{"compound": "Ac3SbN2", "space_group": "Cmcm", "method": "r2SCAN+rVV10", "formation energy [eV/atom]": -1.37}
{"compound": "Mn2Au8Zn", "space_group": "C2/m", "method": "r²SCAN", "mean Bader charge (Mn) [e]": 1.03, "mean Bader charge (Au) [e]": -0.34, "mean Bader charge (Zn) [e]": 0.69}
{"compound": "ZnTi2(PO4)3", "space_group": "R-3c", "method": "r2SCAN+U", "nearest neighbours (P–O) [Å]": 1.52, "nearest neighbours (Ti–O) [Å]": 1.91, "nearest neighbours (Zn–O) [Å]": 2.16}
{"compound": "Cu3CoS4", "space_group": "I-42m", "method": "r²SCAN", "wavelength (dip in reflectance) [nm]": 670, "reflectance (dip in reflectance) [%]": 49}
{"compound": "MnAu5", "space_group": "P4/mmm", "method": "r²SCAN", "electrons per atom (filled shells, Mn 3d)": 5.5, "band centre from the Fermi level (filled shells, Mn 3d) [eV]": -3.38, "electrons per atom (filled shells, Au 5d)": 9.8, "band centre from the Fermi level (filled shells, Au 5d) [eV]": -4.45}
{"compound": "K2MgCl4", "space_group": "I4/mmm", "method": "r2SCAN+rVV10", "gap slope with pressure [meV/GPa]": 163, "calculated gap slope with log volume [eV]": -4.44, "calculated least direct gap slope with log volume [eV]": -4.48, "hydrostatic bulk modulus [GPa]": 27.3}
{"compound": "KAgHgBr4", "space_group": "P2_1/m", "method": "r2SCAN+rVV10", "calculated band gap [eV]": 1.98}
{"compound": "InSbTe2", "space_group": "P2_1/m", "method": "r2SCAN+rVV10", "mean Bader basin volume (In) [Å³]": 25.5, "mean Bader basin volume (Sb) [Å³]": 27.9, "mean Bader basin volume (Te) [Å³]": 35.9}
{"compound": "Cs5PtSb2", "space_group": "R-3m", "method": "r2SCAN+rVV10", "field gradient Vzz (Sb) [×10²¹ V/m²]": -7.65, "field gradient's asymmetry (Sb)": 0.00, "quadrupole coupling size (Sb) [MHz]": 100, "highest NQR line (Sb) [MHz]": 30.1}
{"compound": "Cs3La2PuS6", "space_group": "C2/m", "method": "r2SCAN+rVV10", "magnetisation [T]": 0.15}
{"compound": "Sr2MnPd3Ge4", "space_group": "P-4m2", "method": "r²SCAN", "electrons per atom (filled shells, Mn 3d)": 5.5, "band centre from the Fermi level (filled shells, Mn 3d) [eV]": -3.08, "electrons per atom (filled shells, Pd 4d)": 9.3, "band centre from the Fermi level (filled shells, Pd 4d) [eV]": -3.49, "electrons per atom (filled shells, Ge 4s)": 1.6, "band centre from the Fermi level (filled shells, Ge 4s) [eV]": -8.56}
{"compound": "RbY5Se8", "space_group": "C2/m", "method": "r2SCAN+rVV10", "mean Bader basin volume (Rb) [Å³]": 33.1, "mean Bader basin volume (Y) [Å³]": 15.3, "mean Bader basin volume (Se) [Å³]": 38.6}
{"compound": "Ba8Sb3AsI4", "space_group": "R-3m", "method": "r2SCAN+rVV10", "nearest neighbours (Ba–As) [Å]": 3.31, "nearest neighbours (Ba–Sb) [Å]": 3.40, "nearest neighbours (Ba–I) [Å]": 3.69}
{"compound": "VNi2Rh6", "space_group": "C2/m", "method": "r²SCAN", "elastic constant (C44) [GPa]": 167, "elastic constant (C55) [GPa]": 110, "elastic constant (C66) [GPa]": 166, "elastic constant (C15) [GPa]": 35.6, "elastic constant (C25) [GPa]": -1.7, "elastic constant (C35) [GPa]": -38.5}
{"compound": "BaMgVF7", "space_group": "P2_1/c", "method": "HSE06", "calculated band gap [eV]": 3.66}
{"compound": "Ca5Pt2Sn5", "space_group": "C2/m", "method": "r²SCAN", "volume [Å³/atom]": 25.7}